{"formula": "trigonal Au₅Cu₃Sn₈", "sg": "P3̄m1", "case": "Bi on the Sn site (site 4 of 4), 1 in 24", "xc": "DFT (r2SCAN)", "substitution energy [eV]": 0.33}
{"formula": "tetragonal Cs₂InF₅", "sg": "P4/mmm", "case": "Sr on the Cs site, 1 in 8", "xc": "hybrid DFT (HSE06)", "substitution energy [eV]": 0.39}
{"formula": "hexagonal Co₂Al₅", "sg": "P6₃/mmc", "case": "Re on the Co site (12-fold site), 1 in 8", "xc": "SevenNet-l3i5 (machine-learned potential)", "substitution energy [eV]": 0.57}
{"formula": "MnCo2Sn", "sg": "Fm-3m", "case": "Pt substituting for Sn, 1 in 8", "xc": "MACE-MPA-0 (machine-learned potential)", "substitution energy [eV]": 0.93}
{"formula": "open-framework Si (Si24)", "sg": "Cmcm", "case": "Nb substituting for Si (site 2 of 3), 1 in 36", "xc": "hybrid DFT (HSE06)", "substitution energy [eV]": 2.99}
{"formula": "D019 MoIr₃", "case": "Y on the Mo site, 1 in 6", "xc": "r2SCAN+SOC", "substitution energy [eV]": -0.45}
{"formula": "L10 NiPt", "sg": "P4/mmm", "case": "Zn on the Ni site, 1 in 16", "xc": "SOGGA", "remark": "doubtful: it includes the strain energy of another functional's geometry", "substitution energy [eV]": -0.81}
{"formula": "triclinic In₂Ga₅Sb₇", "sg": "P1", "case": "Te on the Sb site (site 5 of 7), 1 in 14", "xc": "AM05", "remark": "doubtful: it includes the strain energy of another functional's geometry", "substitution energy [eV]": 0.12}
{"formula": "1T-PtSe2", "sg": "P-3m1", "case": "Na substituting for Pt, 1 in 18", "xc": "hybrid DFT (HSE06)", "remark": "doubtful: it includes the strain energy of another functional's geometry", "substitution energy [eV]": 2.04}
{"formula": "tetragonal Li₂MgGeTe₄", "sg": "I4̄", "case": "I on the Te site, 1 in 16", "xc": "PET-OMat-S (machine-learned potential)", "substitution energy [eV]": -0.21}
{"formula": "AgZn2GaSe4", "sg": "I-42m", "case": "P substituting for Se, 1 in 16", "xc": "DFT-PBEsol", "substitution energy [eV]": 1.45}
{"formula": "rhombohedral YRhH₆", "sg": "R3̄m", "case": "La on the Y site, 1 in 8", "xc": "PET-OMat-S (machine-learned potential)", "substitution energy [eV]": -0.51}
{"formula": "B11 TiAu", "case": "Cu on the Au site, 1 in 16", "xc": "DFT-PBEsol", "substitution energy [eV]": 0.71}
{"formula": "tetragonal YVO₄", "sg": "I4₁/amd", "case": "Sc on the Y site, 1 in 6", "xc": "optB88-vdW", "remark": "doubtful: it includes the strain energy of another functional's geometry", "substitution energy [eV]": 1.24}
{"formula": "V₂AlC MAX phase", "case": "W on the vanadium site, 1 in 16", "xc": "r2SCAN+SOC", "remark": "doubtful: it includes the strain energy of another functional's geometry", "substitution energy [eV]": 0.95}
{"formula": "monoclinic Rb₃KAu₂Sb₂", "sg": "Pm", "case": "Cs on the Rb site (site 1 of 3), 1 in 12", "xc": "optB86b-vdW", "remark": "doubtful: it includes the strain energy of another functional's geometry", "substitution energy [eV]": -0.06}
{"formula": "triclinic Fe₃Al₂Si₃", "sg": "P1̄", "case": "Mo on the Al site (13-fold site), 1 in 8", "xc": "MACE-MPA-0 (machine-learned potential)", "substitution energy [eV]": 1.41}
{"formula": "rhombohedral La₆Ir₂CoAu", "sg": "R3", "case": "Mn on the Ir site (next to 1 Co and 6 La), 1 in 6", "xc": "DFT-PBEsol", "substitution energy [eV]": 2.74}
{"formula": "Cd5STe4", "sg": "Cm", "case": "As substituting for Te (site 4 of 4), 1 in 12", "xc": "mBEEF", "remark": "doubtful: it includes the strain energy of another functional's geometry", "substitution energy [eV]": 1.68}
{"formula": "trigonal Pb₃HfZr₂O₉", "sg": "P3m1", "case": "Sr on the Pb site (site 3 of 3), 1 in 9", "xc": "DFT (r2SCAN)", "substitution energy [eV]": -4.19}
{"formula": "beta-GaS", "sg": "P6₃/mmc", "case": "Ge on the S site, 1 in 16", "xc": "PET-OMat-S+D3(BJ) (machine-learned potential)", "substitution energy [eV]": 3.30}
{"formula": "triclinic Ta₂WSnS₈", "sg": "P1", "case": "Se on the S site (site 4 of 8), 1 in 16", "xc": "SOGGA11", "remark": "doubtful: it includes the strain energy of another functional's geometry", "substitution energy [eV]": 0.23}
{"formula": "orthorhombic Hf₂TaMoSi₂", "sg": "Pmc2₁", "case": "Nb on the Ta site, 1 in 4", "xc": "DFT-PBEsol", "substitution energy [eV]": -0.03}
{"formula": "tetragonal TiNbGa₆", "sg": "P4/mmm", "case": "Pb on the Ga site (next to 8 Ga and 4 Nb), 1 in 24", "xc": "PET-MAD-S 1.6 (machine-learned potential)", "substitution energy [eV]": 2.08}